Computed values

At the DFT (r2SCAN) level, orthorhombic Zn$_{4}$Ba$_{3}$ [Cmcm] shows an elastic stiffness C11 of 51.7 GPa, an elastic stiffness C12 of 18.1 GPa, an elastic stiffness C13 of 18.8 GPa, an elastic stiffness C22 of 39.1 GPa, an elastic stiffness C23 of 14.7 GPa and an elastic stiffness C33 of 20.2 GPa.
According to DFT (r2SCAN), Y4CoAg [F-43m] has an interband imaginary permittivity ε″ at 0.5 eV of 62, an interband imaginary permittivity ε″ at 0.75 eV of 38, an interband imaginary permittivity ε″ at 1 eV of 37, an interband imaginary permittivity ε″ at 1.25 eV of 33, an interband imaginary permittivity ε″ at 1.5 eV of 27 and an interband imaginary permittivity ε″ at 2 eV of 22.